{"formula": "LuScO2I2", "sg": "C2/m", "xc": "r2SCAN+rVV10 shifted to the HSE06 gap", "onset of direct absorption at 1 per μm [eV]": 4.16, "calculated onset above band gap [eV]": 0.69, "onset of direct absorption at 10 per μm [eV]": 4.76, "direct absorption at 589 nm [per μm]": 0.00, "efficiency of an ideal solar cell 0.5 μm thick by direct absorption [%]": 0.1}
{"formula": "triclinic La₂SiO₄(CN₂)", "sg": "No. 2", "xc": "r2SCAN", "mean Bader charge (La) [e]": 2.23, "mean Bader charge (Si) [e]": 3.30, "mean Bader charge (C) [e]": 1.73, "mean Bader charge (O) [e]": -1.57, "mean Bader charge (N) [e]": -1.60}